First-principles data

Task: estimate the r2SCAN+rVV10 result for H_ad–Mn_Mo complex, free-standing 2H-phase MoSe2 single layer (remark: the same atoms are lower as another defect; not checked against measurements).
Answer: Eb (energy cost of separating the pair) for neutral defects 1.26 eV